Calculated properties

## (101) surface of α-cristobalite SiO2 with 4.9 single Si-OH groups per nm², reaction O-[C3H9Si]* + HfCl4 → O-HfCl3* + [C3H9Si]Cl at a full inhibitor layer of (dimethylamino)trimethylsilane (bound by SiMe3(NMe2) + H* → SiC3H9* + C2H7N; 2.5 per nm²), A = 1.63 nm², P = 10 Pa
transition-state theory on ωB97M-V//r2SCAN+rVV10 results
remark: not checked against measurements; with estimated vibrations
log₁₀ of the net reaction rate per surface site (s⁻¹) at 150 °C, side reactions ignored: -11.3

## (2×1)-O/W(110) with 1/2 ML of O at 3-fold sites, reaction [C4H9S]* + Hf(NMe2)4 → NMe2* + [C4H9S]Hf(NMe2)3 (Hf(NMe2)4 = tetrakis(dimethylamido)hafnium) at a full inhibitor layer of butanethiol (bound by BuSH → C4H9S* + ½ H2; 5.3 per nm²), less one molecule per cell,, A = 1.70 nm², P = 10 Pa
transition-state theory on optB88-vdW//r2SCAN+rVV10 results
remark: not checked against measurements; from a constrained structure, not a true saddle; the final products' energy is unknown; the reference layer relaxed to a lower form; with estimated vibrations
log₁₀ of the net reaction rate per surface site (s⁻¹) at 150 °C, side reactions ignored: -37.6
log₁₀ of the net reaction rate per surface site (s⁻¹) at 250 °C, side reactions ignored: -31.8
log₁₀ of the net reaction rate per surface site (s⁻¹) at 350 °C, side reactions ignored: -27.8

## clean Ru(0001), tricarbonyl(trimethylenemethane)ruthenium adsorbed on a full inhibitor layer of (dimethylamino)dimethyl(octyl)silane (bound by SiMe2(nOct)(NMe2) → SiC12H28N* + ½ H2; 1.9 per nm²), less one molecule per cell,, A = 1.57 nm², P = 10 Pa
transition-state theory on r2SCAN+rVV10 results
remark: not checked against measurements; it binds more strongly between the inhibitors; the reference layer relaxed to a lower form; with estimated vibrations
log10 θ_eq of the intact molecule at 250 °C, neglecting reactions: -9.6

## O-terminated TiN(111) with 1 ML O on the sites of the next N layer and H on 1/3 of the O atoms, reaction O-[C6H11]* + Ru(EtCp)2 → O-Ru(EtCp)* + [C6H11]EtCp (Ru(EtCp)2 = bis(ethylcyclopentadienyl)ruthenium) at a full inhibitor layer of 3-hexyne (bound by hexyne + H* → C6H11*; 3.1 per nm²), less one molecule per cell,, A = 1.62 nm², P = 10 Pa
transition-state theory on rev-vdW-DF2//r2SCAN+rVV10 results
remark: not checked against measurements; a surface atom is drawn up, over an unknown barrier; from a constrained structure, not a true saddle; other bonds change too; the final products' energy is unknown; with estimated vibrations
log₁₀ of the net reaction rate per surface site (s⁻¹) at 150 °C, side reactions ignored: -60.3
log₁₀ of the net reaction rate per surface site (s⁻¹) at 250 °C, side reactions ignored: -48.9
log₁₀ of the net reaction rate per surface site (s⁻¹) at 350 °C, side reactions ignored: -41.2

## bare Cu(111), reaction [C3H7O]* + Hf(NMe2)4 → NMe2* + [C3H7O]Hf(NMe2)3 (Hf(NMe2)4 = tetrakis(dimethylamido)hafnium) at a full inhibitor layer of isopropanol (bound by iPrOH → C3H7O* + ½ H2; 3.4 per nm²), 1.48 nm² cell, gas at 10 Pa
transition-state theory on rev-vdW-DF2//r2SCAN+rVV10 results
remark: not checked against measurements; from a constrained structure, not a true saddle; with estimated vibrations
activation energy of the reaction from the adsorbed state, from the local Arrhenius slope at 250 °C: 0.82 eV
log10 of the surface reaction rate constant relative to the adsorbed state, k in s⁻¹, T = 250 °C: 2.0
log10 of the back-reaction rate constant in s⁻¹ at 250 °C: 3.1
log10 of the probability of reaction per gas-surface collision at 250 °C: -13.7

## Cu2O(100) with 5.6 bridging OH per nm² (a model of copper's native oxide), carrying the product of O-H* + Ru(dmpd)2 → O-Ru(dmpd)* + Hdmpd, reaction Ru(dmpd)* + H2 → RuH* + Hdmpd, simulation cell cross-section 1.43 nm²
optB88-vdW//r2SCAN+rVV10 results
remark: not checked against measurements; a bond of the adsorbed molecule is much longer than in the gas; a spin crossing wasn't calculated; the precursor's own reaction is doubtful; the reference surface relaxed to a lower form
transition-state energy relative to the adsorbed state: 0.15 eV

## pristine C54-TiSi2(001), reaction C6H9* + H2 → hexyne + H* at a full inhibitor layer of 3-hexyne (bound by hexyne → C6H9* + H*; 2.6 per nm²), simulation cell cross-section 1.57 nm²
r2SCAN+rVV10 results
remark: this method missed its lab check on layers' densities and losses; other bonds change too; the slab has a lower form
ΔE_rxn (separated reactants → adsorbed products): -0.39 eV
reaction energy between isolated reactants and isolated products: 1.75 eV
energy of desorption of the volatile product: 2.14 eV

## amorphous HfO2 with 6.7 OH/nm², reaction O-H* + Mo(NtBu)2(NMe2)2 → O-Mo(NtBu)2(NMe2)* + HNMe2 (Mo(NtBu)2(NMe2)2 = bis(tert-butylimido)bis(dimethylamido)molybdenum), simulation cell cross-section 2.39 nm²
HSE06-D3(BJ)//r2SCAN+rVV10 results
remark: r2SCAN+rVV10 missed its lab check on barriers; one patch of a glass that a learned potential made
transition-state energy relative to the adsorbed state: 0.28 eV
transition-state energy referenced to the reactants at infinite separation: -1.53 eV

## disordered RuO2 layer on Ru(0001), with 3.8 OH per nm² (a model of ruthenium's native oxide), HfCl4 adsorbed on a full inhibitor layer of 3-hexyne (bound by hexyne → C6H10*; 0.6 per nm²), 1.57 nm² cell, gas at 10 Pa
transition-state theory on rev-vdW-DF2//r2SCAN+rVV10 results
remark: not checked against measurements; its electronic state is in doubt; one patch of a glass that a learned potential made; with estimated vibrations
log10 θ_eq of the intact molecule at 250 °C, neglecting reactions: 0.0

## Si0.5Ge0.5(100), with OH on each dimer's Si and H on its Ge, on alternate sides of the row, reaction Ru(tmm)(CO)3 → Ru(tmm)(CO)2* + CO (Ru(tmm)(CO)3 = tricarbonyl(trimethylenemethane)ruthenium) at a full inhibitor layer of (dimethylamino)trimethylsilane (bound by SiMe3(NMe2) + H* → SiC3H9* + C2H7N; 3.3 per nm²), 1.22 nm² cell, gas at 10 Pa
transition-state theory on optB88-vdW//r2SCAN+rVV10 results
remark: not checked against measurements; from a constrained structure, not a true saddle; one random arrangement of the alloy; the final products' energy is unknown; with estimated vibrations
log₁₀ of the net reaction rate per surface site (s⁻¹) at 150 °C, side reactions ignored: -69.5
log₁₀ of the net reaction rate per surface site (s⁻¹) at 250 °C, side reactions ignored: -56.5
log₁₀ of the net reaction rate per surface site (s⁻¹) at 350 °C, side reactions ignored: -47.7

## Si(100)-(2×1) with two Cl per dimer, one on each dimer atom, reaction Cl* + Hf(NEtMe)4 → NEtMe* + HfCl(NEtMe)3 (Hf(NEtMe)4 = tetrakis(ethylmethylamido)hafnium), simulation cell cross-section 1.18 nm²
rev-vdW-DF2//r2SCAN+rVV10 results
remark: r2SCAN+rVV10 missed its lab check on barriers; a lower path may exist
transition-state energy referenced to the reactants at infinite separation: 0.64 eV

## amorphous Al2O3 with 7.2 OH/nm², reaction O-H* + Ru(dmpd)2 → O-Ru(dmpd)* + Hdmpd (Ru(dmpd)2 = bis(2,4-dimethylpentadienyl)ruthenium), simulation cell cross-section 2.22 nm²
r2SCAN+rVV10 results
remark: one patch of a glass that a learned potential made; the slab has a lower form
length of the new Ru-O bond in the product: 2.04 Å

## clean Co(0001), reaction CoCp(CO)2 → Co(C5H5)(CO)* + CO* (CoCp(CO)2 = dicarbonyl(cyclopentadienyl)cobalt), simulation cell cross-section 0.84 nm²
optB88-vdW//r2SCAN+rVV10 results
remark: r2SCAN+rVV10 missed its lab check on barriers
transition-state energy relative to the adsorbed state: 0.10 eV
transition-state energy referenced to the reactants at infinite separation: -2.34 eV

## non-crystalline Si3N4 with 4.3 surface NH2 and 4.3 surface NH per square nanometer, reaction N-H* + HfCl4 → N-HfCl3* + HCl at a full inhibitor layer of octylphosphonic acid (bound by OctPO3H2 + NH2* → PC8H18O3* + NH3; 4.3 per nm²), A = 1.16 nm², P = 10 Pa
transition-state theory on rev-vdW-DF2//r2SCAN+rVV10 results
remark: not checked against measurements; from a constrained structure, not a true saddle; its edge-sharing tetrahedra may be unusually reactive; one patch of a glass that a learned potential made; the final products' energy is unknown; the slab has a lower form; with estimated vibrations
log₁₀ of the net reaction rate per surface site (s⁻¹) at 150 °C, side reactions ignored: -44.0
log₁₀ of the net reaction rate per surface site (s⁻¹) at 250 °C, side reactions ignored: -36.0
log₁₀ of the net reaction rate per surface site (s⁻¹) at 350 °C, side reactions ignored: -30.5

## amorphous MoO3 with 4.1 OH per nm² (a model of molybdenum's native oxide), carrying the product of Mo(MeCp)(CO)2(NO) → Mo(MeCp)(CO)(NO)* + CO, reaction Mo(MeCp)(CO)(NO)* + H2 → MoH(MeCp)(CO)(NO)* + H* (with that H on an atom that held the fragment, with further changes of bonds), simulation cell cross-section 1.46 nm²
r2SCAN+rVV10 results
remark: one patch of a glass that a learned potential made; other bonds change too; the precursor's own reaction is doubtful
length of the new H-O bond in the product: 1.00 Å
length of the new Mo-H bond in the product: 1.87 Å

## clean Pt(111), reaction Ru(acac)3 → C15H20O6Ru* + H* (by C-H scission; Ru(acac)3 = tris(acetylacetonato)ruthenium), A = 1.67 nm², P = 10 Pa
transition-state theory on optB88-vdW//r2SCAN+rVV10 results
remark: r2SCAN+rVV10 missed its lab check on sticking probabilities; its electronic state is in doubt; the adsorbed molecule has a nearly broken bond
activation energy of the reaction from the adsorbed state, from the local Arrhenius slope at 250 °C: 1.29 eV
log10 of the surface reaction rate constant relative to the adsorbed state, k in s⁻¹, T = 250 °C: -0.7

## bare Mo(110), reaction Mo(CO)6 → Mo(CO)5* + CO* at a full inhibitor layer of acetic acid (bound by AcOH → C2H3O* + O* + ½ H2; 3.9 per nm²), less one molecule per cell,, 1.54 nm² cell, gas at 10 Pa
transition-state theory on r2SCAN+rVV10 results
remark: not checked against measurements; from a constrained structure, not a true saddle; no saddle was found; with estimated vibrations
log10(forward TOF / s⁻¹) at 250 °C, without the back reaction: 4.2

## clean distorted cubic-phase TaN(100), reaction HfCl4 → HfCl3* + Cl* at a full inhibitor layer of aniline (bound by aniline → C6H6N* + ½ H2; 3.9 per nm²), less one molecule per cell,, A = 1.54 nm², P = 10 Pa
transition-state theory on optB88-vdW//r2SCAN+rVV10 results
remark: not checked against measurements; its electronic state is in doubt; the ideal slab's distortion is peculiar to this cell; the product can fall back, so it assumes a further step that takes 1 s; with estimated vibrations
log₁₀ of the net reaction rate per surface site (s⁻¹) at 150 °C, side reactions ignored: -0.1
log₁₀ of the net reaction rate per surface site (s⁻¹) at 250 °C, side reactions ignored: -0.1
log₁₀ of the net reaction rate per surface site (s⁻¹) at 350 °C, side reactions ignored: -0.1

## TiC (100), bare, reaction Hf(NMe2)4 → Hf(NMe2)3* + NMe2* (Hf(NMe2)4 = tetrakis(dimethylamido)hafnium), simulation cell cross-section 1.21 nm²
RPBE//r2SCAN+rVV10 results
remark: not checked against measurements
ΔE, separated reactants → adsorbed products, annealed surface: 1.26 eV

## AlN(0001), with NH2 on three in four of the top Al atoms and NH3 on the rest, carrying the product of Ru(chd)(CO)3 → Ru(chd)(CO)2* + CO, reaction Ru(chd)(CO)2* + H2 → RuH(CO)2(chd·H)*, simulation cell cross-section 1.00 nm²
r2SCAN+rVV10 results
remark: the polar slab has an unscreened field; the surface rearranged as it relaxed
H–C separation at the saddle point for the bond that forms: 1.55 Å
Ru–H separation at the saddle point for the bond that forms: 1.72 Å
interatomic H–H distance at the TS for a bond that breaks: 1.10 Å
lower bound on the saddle-point imaginary frequency: 1030 cm-1